DFT results

Na2CaRhSi in P4/nmm / r2SCAN, for the best-conducting or the mean polarisation / energy of the first plasmon for the polarisation of highest conductivity or averaged over polarisations 6.19 eV
ScNi2In in Fm-3m / r2SCAN, for the best-conducting or the mean polarisation / energy of the first plasmon for the polarisation of highest conductivity or averaged over polarisations 13.50 eV